Simulation summary

When a hafnium dopant on a titanium site (site 2 of 3) in C7 Ta4 Ti3 (space group R3m) (11.1% Hf substitution) is calculated with r2SCAN, the lattice parameter a is 3.132 Å, the unit cell dimension c is 53.56 Å, the average distance from the impurity site to the 6 nearest atoms is 2.249 Å and the ΔV_atom/V_atom is 1.022 %.
We ran r2SCAN on Li2AgMnCl6 (space group P1) and found that its maximum spin magnetic moment on a single atom is 3.881 μ_B.
When CuGaSn2O6 (space group R3) is calculated with PBEsol, the mean atomic volume is 11.4 Å^3/atom.
When La2Y3LuO9 (space group P3m1) is calculated with LDA, the calculated largest energy gap near the Fermi level is 3.815 eV and the calculated electronic gap between occupied and empty levels is 3.815 eV.
We ran HSE06 on the (11-20) surface of ZnGaAsS (space group R3m) (17.6 Å film) and found that its electron affinity χ is 3.52 eV.
We ran r2SCAN on ordered BaIrAl3.5In0.5 (space group P2/m) and found that its calculated Eg is 0.00 eV.
When Nb4SeS7 (space group P3m1) is calculated with HSE12, the density of states N(E) averaged over approximately EF ± 0.4 eV is 0.401 states/eV per atom.
When ordered AlP0.8As0.2 (space group Cm) is calculated with HSE06, the lattice parameter a is 12.93 Å, the lattice parameter b is 3.901 Å, the unit cell dimension c is 9.553 Å, the density is 2.642 g/cc, the average nearest-neighbor distance is 2.378 Å and the lattice angle β of the conventional cell is 119.5 deg.
When SrCu2O3 (space group Cmmm) is calculated with MGGAC, the density of states N(E) averaged over approximately EF ± 0.4 eV is 0.302 states/eV per atom.
We ran HSE06 on the (11-20) facet of In1 Se3 Y1 (space group R3c) (slab thickness = 3.5 Å) and found that its ionisation energy is 4.95 eV.
We ran PBEsol on Ir substituting for Pd in PdSe2 (space group Pbca) (1 in 8) and found that its lattice parameter a is 6.133 Å, its lattice parameter b is 6.133 Å, its unit cell dimension c is 6.133 Å, its average distance from the impurity site to the 6 nearest atoms is 2.492 Å and its ΔV_atom/V_atom is -0.346 %.
When neutral antisite gallium on the yttrium sublattice in ordered YCu2Ga0.5Al1.5 (space group P-4m2) (cell size N_atoms = 30) is calculated with LDA, the density of states N(E) averaged over approximately EF ± 0.4 eV is 0.444 states/eV per atom.